Simulation summary

Within HSE06-D3(BJ)//r2SCAN+rVV10 with a CCSD(T) cluster correction, the reaction O-H* + O-B(OEt)2* → (O)2B(OEt)* + EtOH (later ligand exchange; following O-H* + B(OEt)3 → O-B(OEt)2* + EtOH; the grafted B is bonded to one O of the surface) on a-SiO<sub>2</sub> surface with an areal OH density of 4.1 × 10¹⁴ cm⁻² (lateral cell size 1.45 nm²) (remark: not checked against measurements; one patch of a glass that a learned potential made) is found to have an energy of the separated products relative to the initial state of 0.99 eV, an energy of reaction to the adsorbed products, without desorption of 0.63 eV and a ΔE for desorption of the volatile product of 0.36 eV.
Within HSE06, a pair made of a H interstitial and Sn substituting for Hf in monoclinic hafnium oxide in P2<sub>1</sub>/c (net magnetization 0 μB (q = -1), 1 μB (q = -2), metastable geometry for q = -2) (remark: one charge is never the lowest (negative U); the pair isn't bound at some charges; the host also self-traps holes; such values missed their lab check) is found to have a free-to-bound emission linewidth at 0 K (hole capture in charge state -2) of 0.61 eV.